Simulation summary

Compound & Case & Method & Remark & Result \\
\hline
oxygen interstitial (O_i) in amorphous InGaZnO$_{4}$ & peroxide site, bond lengths at q = 0: O(1)–Ga 1.91 Å, O(1)–Ga 2.08 Å, O(2)–Zn 2.00 Å, O(2)–In 2.17 Å & HSE06 & a learned potential made the glass; not checked against measurements, and a related check on crystals missed; a single hole may be bound too weakly; one site in one model; includes a lasting rearrangement of the glass; a lower form of another sort isn't counted & effective correlation energy U -1.12 eV \\
interstitial C atom close to the interface between SiO$_{2}$ and 4H-SiC(11-20) & 0.9 Å into the amorphous SiO2 from interface 1, bonded to 1 C + 1 O at charge +2, bonded to 1 O at charge -2 & TASK & one site in one model; includes a wider rearrangement of the stack; the defect moves or rebonds away from this site; the same calculation in HSE06 missed its lab check & effective correlation energy U (charge +1) -0.88 eV \\